First-principles data

bare TiN(100), H2 adsorbed on a full inhibitor layer of pyrrole (bound by pyrrole → C4H4N* + ½ H2; 3.9 per nm²), 1.78 nm² cell by r2SCAN+rVV10 (remark: includes a rearrangement of the surface) -> shortest distance from the molecule's H to the surface's Ti 2.12 Å, elongation of the molecule's most stretched H-H bond on adsorption 3 %, net Bader charge of the adsorbed molecule -0.01 e